DFT results

Task: estimate the DFT (r2SCAN) result for barite-type barium selenate.
Answer: electron band mass 0.58 m_e

Task: estimate the r2SCAN+U+rVV10 result for Ti2Br3Cl3 (space group Pm).
Answer: electron band mass 10.00 m_e

Q: What does r2SCAN+rVV10 give for Rb3TlNp2Se6 (space group C2/m)?
A: The electron band mass is 14.00 m_e.

Q: What does r2SCAN+rVV10 give for C22H36MnN6O12 (space group P-1)?
A: The electron band mass is 5.40 m_e.

Q: What does DFT (r2SCAN) give for NaSm2IrO6 (space group P21/c)?
A: The electron band mass is 3.80 m_e.

Task: estimate the DFT (r2SCAN) result for MgV2Te2O10 (space group P-1).
Answer: electron band mass 4.40 m_e

Task: estimate the r2SCAN+rVV10 result for NaBi2Cl7 (space group P-1).
Answer: electron band mass 1.20 m_e

Q: What does DFT (r2SCAN) give for RbMgAlS3 (space group Cmcm)?
A: The electron band mass is 0.48 m_e.

Q: What does r2SCAN+rVV10 give for Cs2CuCdCl6 (space group I4/mmm)?
A: The electron band mass is 3.80 m_e.

Task: estimate the r2SCAN+rVV10 result for tetragonal cesium tin bromide.
Answer: electron band mass 0.18 m_e

Q: What does DFT (r2SCAN) give for RbB3O5 (space group P212121)?
A: The electron band mass is 0.58 m_e.

Q: What does DFT (r2SCAN) give for FrSbTeO6 (space group Imma)?
A: The electron band mass is 0.28 m_e.